Calculated properties

TASK predicts that a Si vacancy near the SiO2/Si0.75Ge0.25(110) interface (Si0.75Ge0.25 strained to Si) (0.8 Å into Si0.75Ge0.25 from interface 1, local environment 1 O + 3 Si) (remark: one site in one model; one charge is only metastable; includes a wider rearrangement of the stack; the same calculation in HSE06 missed its lab check) has an ε(-1/-2) − E_VBM, Si0.75Ge0.25 of 1.11 eV.